First-principles data

Task: estimate the G0W0@ωB97X-D3(BJ)//ωB97X-D3(BJ) result for gaseous TaOF3 (name: trifluorooxotantalum) (remark: not checked against measurements).
Answer: E_B of occupied level 7 (numbered from the HOMO, degenerate levels grouped) 27.8 eV and E_B of occupied level 8 (numbered from the HOMO, degenerate levels grouped) 37.3 eV

Task: estimate the G0W0@ωB97X-D3(BJ)//ωB97X-D3(BJ) result for gaseous Zr(NMe2) (name: (dimethylamido)zirconium) (remark: not checked against measurements; a ground state's spin is unsure).
Answer: E_B of occupied level 7 (numbered from the HOMO, degenerate levels grouped) 14.2 eV, E_B of occupied level 8 (numbered from the HOMO, degenerate levels grouped) 15.5 eV, E_B of occupied level 9 (numbered from the HOMO, degenerate levels grouped) 15.8 eV, E_B of occupied level 10 (numbered from the HOMO, degenerate levels grouped) 16.0 eV, E_B of occupied level 11 (numbered from the HOMO, degenerate levels grouped) 20.2 eV and E_B of occupied level 12 (numbered from the HOMO, degenerate levels grouped) 23.2 eV

Task: estimate the G0W0@ωB97X-D3(BJ)//ωB97X-D3(BJ) result for gaseous VO2Br (name: bromodioxovanadium) (remark: not checked against measurements).
Answer: E_B of occupied level 7 (numbered from the HOMO, degenerate levels grouped) 14.1 eV, E_B of occupied level 8 (numbered from the HOMO, degenerate levels grouped) 14.5 eV, E_B of occupied level 9 (numbered from the HOMO, degenerate levels grouped) 14.9 eV, E_B of occupied level 10 (numbered from the HOMO, degenerate levels grouped) 24.2 eV and E_B of occupied level 11 (numbered from the HOMO, degenerate levels grouped) 28.9 eV

Task: estimate the G0W0@ωB97X-D3(BJ)//ωB97X-D3(BJ) result for gaseous Ni(OH)(iPr-amd) (name: (N,N'-diisopropylacetamidinato)(hydroxo)nickel) (remark: not checked against measurements).
Answer: E_B of occupied level 7 (numbered from the HOMO, degenerate levels grouped) 10.2 eV, E_B of occupied level 8 (numbered from the HOMO, degenerate levels grouped) 10.4 eV, E_B of occupied level 9 (numbered from the HOMO, degenerate levels grouped) 10.5 eV, E_B of occupied level 10 (numbered from the HOMO, degenerate levels grouped) 10.9 eV, E_B of occupied level 11 (numbered from the HOMO, degenerate levels grouped) 11.2 eV and E_B of occupied level 12 (numbered from the HOMO, degenerate levels grouped) 11.3 eV